Calculations on GeClBr (C2/m) with HSE06 yield a calculated smallest valence-to-conduction band gap at the same k-point of 3.386 eV. With r2SCAN, we obtain for normal spinel V2ZnO4 (remark: not the ground state; doubtful: the run may have ended in a false, metastable or unconverged electronic or spin state; without LO-TO splitting) a top zone-centre optical mode of 686 1/cm. Calculations on rhombohedral SnMgBr6 (R-3, rhombohedral) ((0001)-plane biaxial strain: -1.5%) with SevenNet-0 (machine-learned potential) yield a mean atomic volume of 30.2 Å³ per atom. Calculations on HgSb2Se2Cl2 (C2/m) with PBEsol yield a calculated energy band gap of 0.64 eV.